{"formula": "HgSbAs", "sg": "#24", "case": "(100) surface plane", "xc": "r2SCAN+rVV10", "remark": "perhaps lowered by a distortion", "surface energy σ [J/m^2]": 0.45}
{"formula": "BiInTe", "sg": "P3m1", "case": "(0001) surface", "xc": "r2SCAN+rVV10", "surface energy σ [J/m^2]": 0.15}